{"compound": "triclinic Hf1 S1 Se5 Ti1 Zr1", "space_group": "P1", "method": "HSE03", "remark": "doubtful: it includes the strain energy of another functional's geometry", "ΔH_mix relative to Hf2ZrSSe5 (Cm) and ZrTi2SSe5 (Cm) [meV atom⁻¹]": 6.915}